Formula & Space group & Case & Method & Remark & ¹⁰¹Ru HFC tensor eigenvalue with the smallest absolute value [MHz] & ¹⁰¹Ru HFC principal value A$_i$ (middle in magnitude) [MHz] & ¹⁰¹Ru A-tensor eigenvalue with the largest absolute value [MHz] & Core-polarization part of the isotropic ¹⁰¹Ru hyperfine coupling [MHz] \\
\hline
monoclinic HfO$_2$ & P2$_1$/c & Ru incorporated on the Hf sublattice, charge +2, spin 1, about C1 symmetry, nucleus: Ru with 7 O at 1.85 to 2.13 Å, part of the defect and with the most spin & HSE06 & transition-metal guests' couplings missed their lab check; the orbital term is left out, and may be large & 47.1 & 66.0 & 82.5 & 20.7 \\